| formula | symmetry | system | theory | result |
|---|---|---|---|---|
| magnesium iron oxide (MgFeO$_2$) | R$\bar{3}$m | +0.8% (0001) biaxial strain | DFT (PBEsol) | lattice parameter along the a axis 2.978 Å; cell length c 14.93 Å; crystallographic density D$_x$ 4.872 g/cm^3; mean NN distance 2.105 Å; distance from magnesium to the closest atom in its first coordination shell 2.087 Å; longest Mg–neighbour distance in the first coordination sphere 2.087 Å |
| AlB$_2$P$_2$Sb | P3m1 | at 10 GPa | DFT (PBE) | lattice parameter along the a axis 3.510 Å; cell length c 8.801 Å; crystallographic density D$_x$ 4.107 g/cm^3; mean NN distance 2.077 Å; distance from phosphorus to the closest atom in its first coordination shell 1.921 Å; longest P–neighbour distance in the first coordination sphere 2.320 Å |